ferroelectric o-phase (Pca21) Hf0.5Zr0.5O2 (001) layer between two grounded Ti-terminated TiN (111) contacts, 8 cation planes thick, ordered alloy, rock-salt TiN strained to fit the film, abrupt single-domain model, polarization counted from cubic fluorite, with Ti in place of all the outermost cations at its top interface, at the top electrode | r2SCAN+rVV10 (remark: this method missed its lab check; sensitive to spin; electrons in the film probably pin an interface's barrier; includes any change in the interface's bonding) | change in electron barrier height on polarisation reversal (pointing away from the electrode minus towards it) 0.65 eV